At the r2SCAN level, Co2GeSi [P21] shows a formation energy of -0.2 eV/atom.